{"formula": "trigonal ZrCr3CN3", "sg": "No. 156", "case": "lattice parameters set to Cr3RuCN3 values", "xc": "PBEsol", "average nearest-neighbor distance ⟨dNN⟩ [angstrom]": 1.994, "average Zr-site bond length (6 nearest neighbors) [angstrom]": 2.248}
{"formula": "gallium(II) sulfide", "case": "sheet", "xc": "r2SCAN", "ionization energy [eV]": 6.51}